formula & symmetry & system & theory & result \\
\hline
ordered Zn0.5Hg0.5S & Pmn2_1 & +1.5% biaxial strain in the (001) plane & Stillinger-Weber (force field) & minimum optical phonon frequency ω_min at the Γ point (imaginary modes negative) 30.54 1/cm \\
CaKRbO2 & I4mm & - & r2SCAN & density of states N(E) averaged over approximately EF ± 0.2 eV 0.861 states/eV per atom \\
Zn3BeSe4 & P3m1 & - & r2SCAN & D_calc 5.058 g cm⁻³; mean distance to the closest neighbouring atom 2.371 Å; a-axis length 3.911 Å; c 12.91 Å; average distance from the Se site to its 4 nearest neighbors 2.405 Å \\
TiAu2Zn & I4/mmm & on the lattice of TiPd2Zn & rev-vdW-DF2 & computed energy gap 0.00 eV \\